Computed values

Calculations on Hg7K2 [P-3m1] with r2SCAN yield a shear modulus of 5.2 GPa, a Young's modulus of 14.3 GPa, a Poisson ratio of 0.38, a ρ_calc of 9.29 g/cm3, a B of 18.9 GPa and a universal anisotropy of 2.0.
Calculations on La6As3PS2 [C2/m] with r²SCAN+rVV10 yield a shear modulus of 45.8 GPa, a Young's modulus of 115 GPa, a Poisson ratio of 0.25, a ρ_calc of 5.75 g/cm3, a B of 77.6 GPa and a universal anisotropy of 1.1.